When Rb2PaSi3O9 (P63/m) is calculated with r²SCAN, the Si 3p electron count per atom (filled states) is 0.9, the centroid of the occupied Si 3p PDOS (E_VBM = 0) is -8.10 eV, the O 2p electron count per atom (filled states) is 5.0 and the centroid of the occupied O 2p PDOS (E_VBM = 0) is -6.34 eV.
We ran r²SCAN on Hf2Ti3As2 (C2/m) and found that its As 4p electron count per atom (filled states) is 3.8 and its occupied As 4p band center relative to the Fermi level is -4.39 eV.
When Bi3In5S12 (Ia-3d) is calculated with r²SCAN+rVV10, the Bi 6s electron count per atom (filled states) is 2.0, the centroid of the occupied Bi 6s PDOS (E_VBM = 0) is -9.72 eV, the Bi 6p electron count per atom (filled states) is 2.0, the In 5s electron count per atom (filled states) is 0.9, the centroid of the occupied In 5s PDOS (E_VBM = 0) is -6.26 eV and the In 5p electron count per atom (filled states) is 1.6.
We ran r²SCAN on ZrPdCu (I4mm) and found that its Zr 4d electron count per atom (filled states) is 3.1, its occupied Zr 4d band center relative to the Fermi level is -2.67 eV, its Pd 4d electron count per atom (filled states) is 9.2, its occupied Pd 4d band center relative to the Fermi level is -3.69 eV, its Cu 3d electron count per atom (filled states) is 9.7 and its occupied Cu 3d band center relative to the Fermi level is -3.30 eV.
When CsH3PO3F (P21/c) is calculated with r²SCAN+rVV10, the O 2p electron count per atom (filled states) is 5.0, the centroid of the occupied O 2p PDOS (E_VBM = 0) is -2.21 eV, the F 2p electron count per atom (filled states) is 5.7 and the centroid of the occupied F 2p PDOS (E_VBM = 0) is -2.58 eV.
When Ca2Ni2Si (Immm) is calculated with r²SCAN, the Ni 3d electron count per atom (filled states) is 9.0, the occupied Ni 3d band center relative to the Fermi level is -1.81 eV, the Si 3p electron count per atom (filled states) is 3.6 and the occupied Si 3p band center relative to the Fermi level is -3.13 eV.
We ran r²SCAN on Zr4InSi (P4/mcc) and found that its Zr 4d electron count per atom (filled states) is 3.1, its occupied Zr 4d band center relative to the Fermi level is -1.17 eV, its In 5s electron count per atom (filled states) is 1.1, its occupied In 5s band center relative to the Fermi level is -5.97 eV, its In 5p electron count per atom (filled states) is 2.5 and its occupied In 5p band center relative to the Fermi level is -2.16 eV.
We ran r²SCAN+rVV10 on Rb2AcUS4 (P2/m) and found that its Rb 4p electron count per atom (filled states) is 6.0, its centroid of the occupied Rb 4p PDOS (E_VBM = 0) is -12.41 eV, its Ac 6d electron count per atom (filled states) is 1.8, its Ac 5f electron count per atom (filled states) is 0.4, its centroid of the occupied Ac 5f PDOS (E_VBM = 0) is -3.38 eV and its U 6d electron count per atom (filled states) is 1.9.
We ran r²SCAN on Cu2Au13 (P-1) and found that its Cu 3d electron count per atom (filled states) is 9.8, its occupied Cu 3d band center relative to the Fermi level is -2.27 eV, its Au 5d electron count per atom (filled states) is 9.8 and its occupied Au 5d band center relative to the Fermi level is -4.39 eV.
We ran r²SCAN+rVV10 on orthorhombic BiSbSe3 and found that its Bi 6s electron count per atom (filled states) is 2.0, its centroid of the occupied Bi 6s PDOS (E_VBM = 0) is -10.27 eV, its Bi 6p electron count per atom (filled states) is 2.3, its Sb 5s electron count per atom (filled states) is 1.9, its centroid of the occupied Sb 5s PDOS (E_VBM = 0) is -8.18 eV and its Sb 5p electron count per atom (filled states) is 2.5.
When Na3Sc2InO6 (C2/m) is calculated with r²SCAN, the O 2p electron count per atom (filled states) is 5.1 and the centroid of the occupied O 2p PDOS (E_VBM = 0) is -1.40 eV.
When Ag2ZnSiO4 (Pc) is calculated with r²SCAN, the O 2p electron count per atom (filled states) is 5.2 and the centroid of the occupied O 2p PDOS (E_VBM = 0) is -3.51 eV.
We ran r²SCAN on Rh3ZnIn3 (R-3m) and found that its Rh 4d electron count per atom (filled states) is 8.6, its occupied Rh 4d band center relative to the Fermi level is -2.53 eV, its Zn 3d electron count per atom (filled states) is 10, its occupied Zn 3d band center relative to the Fermi level is -7.29 eV, its In 5s electron count per atom (filled states) is 1.0 and its occupied In 5s band center relative to the Fermi level is -6.64 eV.
We ran r²SCAN on LaRh2Si2 (I4/mmm) and found that its Si 3p electron count per atom (filled states) is 2.7 and its occupied Si 3p band center relative to the Fermi level is -3.76 eV.
We ran r²SCAN on K3NaSi4 (P21/c) and found that its K 3p electron count per atom (filled states) is 6.0, its centroid of the occupied K 3p PDOS (E_VBM = 0) is -14.63 eV, its Si 3p electron count per atom (filled states) is 3.1 and its centroid of the occupied Si 3p PDOS (E_VBM = 0) is -1.69 eV.
When C12H14CdCl2N2 (P21/c) is calculated with r²SCAN+rVV10, the C 2p electron count per atom (filled states) is 2.9, the centroid of the occupied C 2p PDOS (E_VBM = 0) is -4.46 eV, the Cl 3p electron count per atom (filled states) is 5.7 and the centroid of the occupied Cl 3p PDOS (E_VBM = 0) is -1.05 eV.
We ran r²SCAN on YNi6Ge4 (P-6m2) and found that its Y 4d electron count per atom (filled states) is 2.3, its occupied Y 4d band center relative to the Fermi level is -3.21 eV, its Ni 3d electron count per atom (filled states) is 8.9, its occupied Ni 3d band center relative to the Fermi level is -2.27 eV, its Ge 4s electron count per atom (filled states) is 1.4 and its occupied Ge 4s band center relative to the Fermi level is -9.70 eV.
We ran r²SCAN on RbSb(SO4)F2 (Pna21) and found that its S 3p electron count per atom (filled states) is 1.2, its centroid of the occupied S 3p PDOS (E_VBM = 0) is -6.00 eV, its O 2p electron count per atom (filled states) is 4.9, its centroid of the occupied O 2p PDOS (E_VBM = 0) is -2.85 eV, its F 2p electron count per atom (filled states) is 5.6 and its centroid of the occupied F 2p PDOS (E_VBM = 0) is -3.35 eV.
When Y5Al2Ge (I4/mcm) is calculated with r²SCAN, the Y 4d electron count per atom (filled states) is 2.0, the occupied Y 4d band center relative to the Fermi level is -1.51 eV, the Al 3p electron count per atom (filled states) is 2.5, the occupied Al 3p band center relative to the Fermi level is -1.68 eV, the Ge 4s electron count per atom (filled states) is 1.4 and the occupied Ge 4s band center relative to the Fermi level is -8.33 eV.
When TaNi2Sb2 (Pnma) is calculated with r²SCAN+rVV10, the Ta 5d electron count per atom (filled states) is 4.0, the occupied Ta 5d band center relative to the Fermi level is -3.08 eV, the Ni 3d electron count per atom (filled states) is 8.8, the occupied Ni 3d band center relative to the Fermi level is -2.55 eV, the Sb 5s electron count per atom (filled states) is 1.8 and the occupied Sb 5s band center relative to the Fermi level is -8.92 eV.
We ran r²SCAN+rVV10 on Ni2RhSe6 (C2/m) and found that its Ni 3d electron count per atom (filled states) is 8.6, its occupied Ni 3d band center relative to the Fermi level is -2.75 eV, its Rh 4d electron count per atom (filled states) is 7.9, its occupied Rh 4d band center relative to the Fermi level is -2.72 eV, its Se 4p electron count per atom (filled states) is 4.3 and its occupied Se 4p band center relative to the Fermi level is -3.59 eV.
When Na2PbGeCl6 (R3) is calculated with r²SCAN+rVV10, the Cl 3p electron count per atom (filled states) is 5.5 and the centroid of the occupied Cl 3p PDOS (E_VBM = 0) is -2.22 eV.
When LaRh5P3 (Cmcm) is calculated with r²SCAN, the La 5d electron count per atom (filled states) is 2.0, the occupied La 5d band center relative to the Fermi level is -2.89 eV, the La 4f electron count per atom (filled states) is 0.2, the occupied La 4f band center relative to the Fermi level is -1.83 eV, the Rh 4d electron count per atom (filled states) is 8.3 and the occupied Rh 4d band center relative to the Fermi level is -3.07 eV.
We ran r²SCAN+rVV10 on Rb2TcBr2Cl4 (I4/mmm) and found that its Cl 3p electron count per atom (filled states) is 5.5 and its centroid of the occupied Cl 3p PDOS (E_VBM = 0) is -2.06 eV.